We ran r2SCAN-D4/SMD//B3LYP-D4 on the aqueous reaction CH3C(O)OOH + Si(OH)(SiH3)3 → CH3COOH + Si(OH)(SiH3)2(OSiH3) (undissociated molecules at 1 mol/L in pure water, no explicit solvent) (remark: checked against only a few measurements) and found that its Gibbs energy of reaction at 25 °C is -497.4 kJ/mol.
When Cu in an interstitial position (Cu_i) in zinc-blende SiGe (an ordered alloy, charge 0, spin 1/2, about Td symmetry, nucleus: Ge with 4 Si at 2.40 Å, 4.81 Å from the atom with the most spin, mean of 4 alike) is calculated with r2SCAN on HSE06 geometries (remark: probably depends on the cell's size; the isotropic part lacks core polarization), the isotropic ⁷³Ge hyperfine coupling a is -7.25 MHz and the axial ⁷³Ge hyperfine coupling b (A∥ = a + 2b) is -0.12 MHz.
When Cl at the Ir(111)/TiN(001) coincidence interface (solute coverage 1 atom per 1.02 nm², 16:11 coincidence cell, 4.3° rotation, TiN strained 3.6% and 0.3%) is calculated with DFT (r2SCAN) (remark: not checked against measurements; an idealized interface, with no sites tried inside the TiN), the free-surface segregation energy from a substitutional site in bulk Ir (negative if bound) (solute on the Ir fracture surface) is -6.28 eV.
We ran transition-state theory on optB88-vdW//r2SCAN+rVV10 on the reaction O-H* + Hf(NMe2)4 → O-Hf(NMe2)3* + HNMe2 (Hf(NMe2)4 = tetrakis(dimethylamido)hafnium) at a full inhibitor layer of butylamine (bound by BuNH2 + OH* → C4H10N* + H2O; 4.2 per nm²) on amorphous HfO2 with 6.7 OH per nm² (1.19 nm² cell, gas at 10 Pa) (remark: not checked against measurements; a surface atom is drawn up, over an unknown barrier; an unconfirmed saddle; one patch of a glass that a learned potential made; with estimated vibrations) and found that its log10 of the net rate per site in s⁻¹, ignoring competing reactions (150 °C) is -22.7, its log10 of the net rate per site in s⁻¹, ignoring competing reactions (250 °C) is -19.4 and its log10 of the net rate per site in s⁻¹, ignoring competing reactions (350 °C) is -17.1.
We ran HSE06 on r2SCAN geometries on an O atom (bonded to 1 In, 1 Ga and 1 Zn; 3.10 Å from the defect) at an O vacancy holding two H (charge +2; as one H on metal and a hydroxyl; the missing O was bonded to 2 In and 1 Ga; nearest metals Ga at 1.8 Å, In at 2.3 Å, In at 2.4 Å, Ga at 3.2 Å and In at 3.4 Å) in InGaZnO4 (amorphous, low density, 5.24 g/cm³) (remark: such values missed their lab check; a learned potential made the glass) and found that its quadrupole coupling C_Q of ¹⁷O is 5.43 MHz.
We ran DFT (PBEsol) on rutile TiO2 with 1 Ge for Ti in 8 formula units ((110) film at +2% biaxial strain, space group Cm) (remark: not checked against measurements; for one orientation of the dopants) and found that its lowest zone-center optical phonon (24-atom cell, no LO-TO splitting) is 35 cm-1 and its highest zone-center optical phonon (24-atom cell, no LO-TO splitting) is 785 cm-1.
When one triplet O2 molecule in amorphous SiN:H containing 20 at.% hydrogen (modeled as Si44N62H26) (at the bottleneck of one cell, in a ring of 9 Si and 9 N atoms, centered 1.79 Å from the nearest atom of the unperturbed glass, shortest contact O–H 1.99 Å) is calculated with transition-state theory on r2SCAN+rVV10 (remark: not checked against measurements; the glass is a bond-switching model; the search can miss sites where the gas takes an electron or reacts; for the intact gas, which may also react with the glass; uncertain by an order of magnitude or more; a real film may be far more permeable), the log10 of the permeability in mol/(m s Pa) (that cell's, dilute gas, 25 °C) is -28.5, the log10 of the permeability in mol/(m s Pa) (that cell's, dilute gas, 200 °C) is -23.6 and the log10 of the permeability in mol/(m s Pa) (that cell's, dilute gas, 400 °C) is -21.1.
When iPr-dad adsorbed on Ni/Si-terminated NiSi(111) (iPr-dad: 1,4-diisopropyl-1,4-diazabutadiene) is calculated with detailed balance with unit sticking on optB88-vdW//rev-vdW-DF2 (remark: the same calculation in rev-vdW-DF2 missed its lab check on binding energies; the surface itself rearranges), the log10 of the desorption rate constant in s⁻¹ (200 °C) is -15.9, the log10 of the desorption rate constant in s⁻¹ (300 °C) is -9.5 and the log10 of the desorption rate constant in s⁻¹ (400 °C) is -5.1.
We ran PBE0-D3(BJ)//ωB97X-D3(BJ) on the fragmentation of gaseous ZrCl3(OAc) into ZrCl3 and OAc⁻ upon electron capture (remark: not checked against measurements) and found that its thermochemical threshold energy at 0 K is 2.09 eV.
When an antiparallel-stacked HfSe2 bilayer (interlayer sliding, AbC AcB → AbC BaC) (2 GPa pressure applied perpendicular to the layers, first letter is the lowest site, anion sites in capitals) is calculated with r2SCAN+rVV10 (remark: not checked against measurements), the lattice constant (fixed at the lone layer's) is 3.748 Å, the change in the electrostatic potential step (vacuum above minus below) is -154.7 mV, the switchable 2D polarization (half the magnitude of the change in the vertical dipole per area) is 0.685 pC/m, the sliding barrier is 25.24 meV per unit cell, the sliding barrier per area is 2.075 meV/Å² and the peak interlayer shear stress is 480 MPa.
We ran hybrid DFT (HSE06) on In4Rh2Hf5 (Pbam) (after r2SCAN structural relaxation, unit cell with c < a < b) and found that its ballistic conductance per area (across the (111) plane) is 0.327 ×10¹⁵ S/m².
We ran RPBE ΔSCF on r2SCAN+rVV10 geometries on a C atom (in C8H12Pt; bonded to H and 2 C, and to Ru of the surface; C-C 1.46 to 1.47 Å, C-surface Ru 2.16 Å) of reacted Pt(MeCp)Me3 (split into C8H12Pt (on Al and Ru), CH3 (on Al and Ru) and H (on Ru)) on bare RuAl (110) substrate (θ = 1.00 nm⁻²) (remark: not checked against measurements; other products may be lower) and found that its core-level C 1s binding-energy shift (relative to C bonded to H, 2 C and Pt in gaseous Pt(MeCp)Me3, 1.43, 1.43 and 2.33 Å from its heavy neighbours, after adding the adsorbate-free surface's work function) is -0.90 eV.
We ran B3LYP-D4/C-PCM with no outer waters on aqueous [Ni(SO4)(H2O)5] (octahedral, triplet, ligand bound by 1 sulfuryl O; ligand, in any protonation state: sulfate) and found that its bond length from Ni to the ligand's sulfuryl O is 2.056 Å, its shortest bond length from Ni to water is 2.087 Å and its longest bond length from Ni to water is 2.105 Å.
We ran r2SCAN+rVV10//rev-vdW-DF2 on BH3 adsorbed on Mo(110) precovered with 10.7 O per nm² (1.12 nm² cell) (remark: the same calculation in rev-vdW-DF2 missed its lab check on clean surfaces; the layer has a lower arrangement that the search missed) and found that its adsorption energy (negative if bound) is -2.27 eV and its change in adsorption energy from the clean surface (positive if weaker) is 0.91 eV.
When the reaction SiMe3(NHSiMe3) → hmds* + H* (by N-H scission; SiMe3(NHSiMe3) = hexamethyldisilazane) on bare Cu(111) (0.88 nm² cell) is calculated with optB88-vdW//r2SCAN+rVV10 (remark: not checked against measurements), the reaction energy (from the separated reactants to the adsorbed products, with the surface annealed) is 0.45 eV.
We ran transition-state theory on rev-vdW-DF2//r2SCAN+rVV10 on the reaction [CH3S]* + Ru(tmm)(CO)3 → [CH3S]Ru(tmm)(CO)2* + CO (Ru(tmm)(CO)3 = tricarbonyl(trimethylenemethane)ruthenium) at a full inhibitor layer of methanethiol (bound by MeSH → CH3S* + ½ H2; 6.3 per nm²) on clean Ru(0001) surface (surface cell area 1.57 nm², p = 10 Pa) (remark: not checked against measurements; an unconfirmed saddle; the separated products may be too high; with estimated vibrations) and found that its log10 of the net rate per site in s⁻¹, ignoring competing reactions (150 °C) is -21.6, its log10 of the net rate per site in s⁻¹, ignoring competing reactions (250 °C) is -17.7 and its log10 of the net rate per site in s⁻¹, ignoring competing reactions (350 °C) is -15.0.